orthorhombic Sn2ZnMg3O8 (Imm2, #44), neutral V_Mg (6-fold site), 28-atom simulation cell by PBEsol => theoretical largest spacing between adjacent energy levels near the Fermi level 1.667 eV, theoretical energy gap between occupied and unoccupied states 0.205 eV
triclinic Sn2Si5C4Ge3 (P1, #1), neutral V_Si (site 2 of 5), 28-atom simulation cell, with respect to the elemental phases by r²SCAN => formation energy E_f 0.33 eV
Hf6CuTe2, (10-10) film, about 13 Å thick (on the ordered crystal's own axes), with Ti for the outermost Hf by PBEsol => spin polarisation near the Fermi level 23.09 %, largest local magnetic moment (spin contribution) 0.971 Bohr magnetons
(11-20) rhombohedral GaZn3La4 surface (R-3m, #166), d_slab = 13.1 Å by HISS (remark: doubtful: it includes the strain energy of another functional's geometry) => surface energy 0.84 J/m^2
orthorhombic Zr3CN (Imm2, #44) by HSE06 => theoretical energy band gap 0.00 eV
hexagonal Sn6Nb6Sr (P6/mmm, #191), neutral V_Sn (site 1 of 3), 26-atom simulation cell, with respect to the elemental phases by LDA (remark: doubtful: it includes the strain energy of another functional's geometry) => formation energy E_f 4.25 eV
ZrHf2S4Se2, Nb_Zr in a sheet, substituted fraction x = 1/4 by PBEsol (remark: doubtful) => vacuum work function 5.28 eV
ScGe2TaO8 (I-4), W substituting for Ta, 1 in 4 by HSE06 => theoretical largest spacing between adjacent energy levels near the Fermi level 2.735 eV, theoretical energy gap between occupied and unoccupied states 2.735 eV, M_tot per cell 1 Bohr magnetons, largest local magnetic moment (spin contribution) 0.609 Bohr magnetons